Calculated properties

compound  symmetry  case  method  formation energy [eV/atom]
ordered InAs₀.₂P₀.₈  P4̄m2  -  r2SCAN+rVV10  -0.35
YInW2N6  P21/m  -  r2SCAN+rVV10  -0.78
LaAu2InO4  P-1  -  r2SCAN  -1.76
NiTiGeO5  P-1  -  r2SCAN+U  -2.21
N₄OTa₂Ti  Pmma  -  r2SCANh  -1.74
NaVSe2  R-3m  -  r2SCAN+rVV10  -1.15
AlB₃Ga₂  P2₁/m  -  r2SCAN  0.07
SnTc₃  Pmmn  -  r2SCAN  0.14
Ga₂MnN₂V₃  P6₃/mmc  -  r2SCAN  -0.76
CrNb₅O₄W  P4/mmm  -  r2SCAN  -1.47
NbS₃V  P1̄  -  r2SCAN+rVV10  -1.34
Au₂CaMo₄  R3̄m  -  r2SCAN  -0.26
NbO₅Ti₂  Pmn2₁  NSP calculation  r2SCAN+U  -3.00
NiScRhO5  P21/c  -  r2SCAN+U  -1.84
Cu₂F₆K  Ima2  -  r2SCAN+rVV10  -2.11
LiPtSb  P6₃/mmc  -  LDA  -0.62